r²SCAN run on zinc sulphide (F4̄3m), Pᵢ migration, zinc-blende, -1 charge state finished: migration barrier (in all three dimensions) = 0.83 eV
HSE run on aluminum oxide, migration of the Y(Al)–V(Al) pair, corundum, -3 charge state (remark: this method missed its lab check) finished: migration barrier (in all three dimensions) = 2.39 eV
RPA+ on HSE06's orbitals run on boron arsenide, Cᵢ migration, zinc-blende, -2 charge state (remark: In earlier runs, with structures that HSE06 relaxed itself, its barrier was 1.44 eV, so r2SCAN's may not suit this or the later methods; HSE06's own value at that k-point differs by 0.49 eV from that with the cell's usual sampling, so the defect's levels disperse or its state differs; The program warned of gap_may_close; this method missed its lab check) finished: migration barrier (at least along [0 0 1]) = 1.47 eV
r²SCAN run on germanium (Fd3̄m), Asᵢ migration, diamond-cubic, neutral, unpaired electrons: 1 finished: migration barrier (in all three dimensions) = 0.09 eV
r2SCAN+U on a learned potential's paths run on delafossite platinum cobaltate, Oᵢ migration, path: the easiest finished: migration barrier = 1.41 eV
r²SCAN run on cobalt disilicide (Fm3̄m), migration of the W(Co)–V(Co) pair, fluorite-type finished: migration barrier (in all three dimensions) = 2.68 eV, top of the highest hop in which the guest moves = 2.48 eV
RPA+ on HSE06's orbitals run on ordered In₀.₅Ga₀.₅As, Fᵢ migration, ordered zinc-blende, -1 charge state (remark: The lowest form's or the saddle's largest moves, in the smaller cell and then in HSE06, add up to over 0.8 Å, so HSE06's value is less sure; The program warned of gap_may_close; not checked against measurements) finished: migration barrier (within the (0 0 1) plane) = 0.69 eV
RPA+ on HSE06's orbitals run on MoS2, Ni migration by the interstitial mechanism, bulk 2H, charge 0 (remark: The program warned of gap_may_close; this method missed its lab check) finished: migration barrier (within the (0 0 1) plane) = 1.06 eV
HSE run on zinc(II) oxide, migration of the Si(Zn)–V(Zn) pair, wurtzite, neutral (remark: this method missed its lab check) finished: migration barrier (within the (0 0 1) plane) = 2.61 eV
HSE run on indium(III) phosphide, Gaᵢ migration, zinc-blende, +3 charge state finished: migration barrier (in all three dimensions) = 1.46 eV
r²SCAN run on tungsten disulphide (P6₃/mmc), interstitial vanadium diffusion, bulk 2H, +2 charge state, unpaired electrons: 3 (remark: r2SCAN's barrier changed by -0.15 eV from the smaller supercell to the larger, so it may not be converged in the cell's size) finished: migration barrier (within the (0 0 1) plane) = 1.35 eV
r²SCAN run on HfO2 (P21/c), Mg migration by the interstitial mechanism, monoclinic, charge +2 finished: migration barrier (within the (-1 0 2) plane) = 2.73 eV, upper bound on the migration barrier (in all three dimensions) = 2.77 eV
r²SCAN run on zirconium dioxide, Nᵢ migration, monoclinic, +3 charge state (remark: this method missed its lab check) finished: migration barrier (within the (1 0 0) plane) = 1.85 eV
CCSD(T) embedded in RPA+ run on boron nitride, Sbᵢ migration, zinc-blende, +3 charge state (remark: r2SCAN's barrier changed by -0.38 eV from the smaller supercell to the larger, so it may not be converged in the cell's size; r2SCAN's value in the smaller cell, where this and the later corrections are taken, differs from the larger cell's by 0.35 eV; this method missed its lab check) finished: migration barrier (in all three dimensions) = 6.40 eV
r²SCAN run on gallium(III) oxide, migration of the N(O)–V(O) pair, β-phase, -1 charge state (remark: this method missed its lab check) finished: migration barrier (along [0 1 0]) = 3.91 eV
HSE run on silicon carbide (P6₃mc), Pᵢ migration, 4H, +3 charge state finished: migration barrier (within the (0 0 1) plane) = 1.45 eV
HSE run on copper(I) oxide, Nᵢ migration, cuprite, -1 charge state (remark: At the lowest form the closed shell isn't the lowest electronic state; In HSE06 the form with 2 unpaired electrons is 0.26 eV lower, and its own barrier is 1.32 eV; this method missed its lab check) finished: migration barrier (in all three dimensions) = 1.19 eV
HSE run on zinc(II) selenide, Cᵢ migration, zinc-blende, neutral, unpaired electrons: 2 (remark: If the spin changes on the way, to 0 unpaired electrons, the barrier in r2SCAN could be as low as 0.99 eV; If the spin changes on the way, to 0 unpaired electrons, the barrier in HSE06 could be as low as 0.88 eV; In r2SCAN, in the smaller cell, this record's own spin lies at only 0.86 eV at the highest saddle of the path with 0 unpaired electrons; this method missed its lab check) finished: migration barrier (in all three dimensions) = 1.46 eV
r²SCAN run on gallium(III) arsenide (F4̄3m), migration of the Be(Ga)–V(Ga) pair, zinc-blende, -4 charge state (remark: The guest and the vacancy have formal charges of one sign, so they may repel, and be kept together only by the definition) finished: migration barrier (in all three dimensions) = 2.07 eV, top of the highest hop in which the guest moves = 2.07 eV
RPA+ on r2SCAN's orbitals run on beryllia, Nᵢ migration, wurtzite, -1 charge state (remark: this method missed its lab check) finished: migration barrier (in all three dimensions) = 1.71 eV
RPA+ on HSE06's orbitals run on MgO, As migration by the interstitial mechanism, rock-salt, charge -1 (remark: this method missed its lab check) finished: migration barrier (in all three dimensions) = 1.03 eV
HSE run on stannic oxide (P4₂/mnm), Inᵢ migration, rutile, +3 charge state finished: migration barrier (along [0 0 1]) = 0.43 eV
RPA+ on r2SCAN's orbitals run on Si3N4, As migration by the interstitial mechanism, β-phase, charge +1 (remark: In this method r2SCAN's two structures are level within 0.03 eV, so they probably aren't its own minimum and saddle, and its own barrier may be higher; this method missed its lab check) finished: migration barrier (along [0 0 1]) = 0.01 eV
r²SCAN run on carbon (Fd3̄m), Niᵢ migration, diamond-cubic, neutral finished: migration barrier (in all three dimensions) = 0.42 eV
r²SCAN run on GaN (P63mc), Al migration by the interstitial mechanism, wurtzite, charge +3 finished: migration barrier (within the (0 0 1) plane) = 1.22 eV, upper bound on the migration barrier (in all three dimensions) = 1.51 eV
HSE run on tungsten diselenide (P6₃/mmc), Snᵢ migration, bulk 2H, +2 charge state (remark: r2SCAN's barrier changed by -0.26 eV from the smaller supercell to the larger, so it may not be converged in the cell's size) finished: migration barrier (within the (0 0 1) plane) = 1.25 eV
r2SCAN+rVV10 on a learned potential's paths run on Bi₂O₄Sr (C2/m), Sr vacancy diffusion, ion charge: 2, path: the easiest finished: migration barrier = 0.83 eV
RPA+ on r2SCAN's orbitals run on AlN, Hf migration by the vacancy mechanism, wurtzite, on Al's site, paired with a vacancy of Al, charge -2 (remark: this method missed its lab check) finished: migration barrier (in all three dimensions) = 2.99 eV
HSE06 on a learned potential's paths run on CuGeO3 (R-3), Cu migration by the vacancy mechanism, charge: 2, path: the easiest finished: migration barrier = 2.00 eV
RPA+ on HSE06's orbitals run on AlAs, Cu migration by the interstitial mechanism, zinc-blende, charge +1 finished: migration barrier (in all three dimensions) = 0.38 eV
r2SCAN on a learned potential's paths run on WO3 (P21/c), O migration by the vacancy mechanism, charge: -2, path: the easiest finished: migration barrier = 0.61 eV
r2SCAN+rVV10 on a learned potential's paths run on Ba₂Bi₃ (Immm), Biᵢ migration, path: the easiest finished: migration barrier = 0.05 eV